Computed values

r²SCAN run on Sr3ScIrO6 in R-3c, no. 167 finished: average Bader volume of Sr = 16.0 Å^3, average Bader volume of Sc = 9.0 Å^3, average Bader volume of Ir = 12.8 Å^3, average Bader volume of O = 13.4 Å^3
r²SCAN run on Lu2OsPd in P4/mmm, no. 123 finished: average Bader volume of Lu = 13.8 Å^3, average Bader volume of Os = 25.1 Å^3, average Bader volume of Pd = 23.5 Å^3
r²SCAN+rVV10 run on Tl3Sc3PaS8 in R-3m finished: average Bader volume of Tl = 29.8 Å^3, average Bader volume of Sc = 10.3 Å^3, average Bader volume of Pa = 19.4 Å^3, average Bader volume of S = 29.0 Å^3
r²SCAN run on Ta2Se3 in P21/m, no. 11 finished: average Bader volume of Ta = 14.6 Å^3, average Bader volume of Se = 24.2 Å^3
r²SCAN run on Ca3LaPt8 in P3m1, no. 156 finished: average Bader volume of Ca = 12.8 Å^3, average Bader volume of La = 19.8 Å^3, average Bader volume of Pt = 21.4 Å^3
r²SCAN+rVV10 run on Y4ZnPTe2 in P2/m, no. 10 finished: average Bader volume of Y = 16.8 Å^3, average Bader volume of Zn = 32.8 Å^3, average Bader volume of P = 32.1 Å^3, average Bader volume of Te = 39.6 Å^3
r²SCAN run on Ta4MoIr5 in P4/mmm, no. 123 finished: average Bader volume of Ta = 12.8 Å^3, average Bader volume of Mo = 12.8 Å^3, average Bader volume of Ir = 18.4 Å^3
r²SCAN run on Co2VSn in Fm-3m finished: average Bader volume of Co = 13.2 Å^3, average Bader volume of V = 10.3 Å^3, average Bader volume of Sn = 16.5 Å^3
r²SCAN+U run on CoGa2TeO6 in C2/c, no. 15 finished: average Bader volume of Co = 9.6 Å^3, average Bader volume of Ga = 8.7 Å^3, average Bader volume of Te = 14.8 Å^3, average Bader volume of O = 13.2 Å^3
r²SCAN run on Ba4SrBi3O12 in C2/m, no. 12 finished: average Bader volume of Ba = 24.1 Å^3, average Bader volume of Sr = 15.1 Å^3, average Bader volume of Bi = 13.2 Å^3, average Bader volume of O = 14.9 Å^3
r²SCAN+rVV10 run on La4GeSe2S in Imma, no. 74 finished: average Bader volume of La = 23.4 Å^3, average Bader volume of Ge = 35.0 Å^3, average Bader volume of Se = 33.5 Å^3, average Bader volume of S = 29.7 Å^3
r²SCAN run on ordered Ta1.5Nb0.5W in P4/mmm, no. 123 finished: average Bader volume of Ta = 16.0 Å^3, average Bader volume of Nb = 17.1 Å^3, average Bader volume of W = 19.2 Å^3